Computed values

[r²SCAN] Ag in Fm-3m, Ga-In pair (Ga on Ag's site and In on Ag's site), 108-site supercell, 3.06 Å apart, on lattice sites 2.90 Å apart, sharing 4 host neighbours: change in relaxation volume upon pair formation = 1.4 Å3, greatest distance moved by a host atom = 0.04 Å, QTAIM atomic charge q(Ga) = 0.23 e, nearest Ga–Ag separation = 2.80 Å, displacement of Ga from the ideal lattice site = 0.13 Å, QTAIM atomic charge q(In) = 0.44 e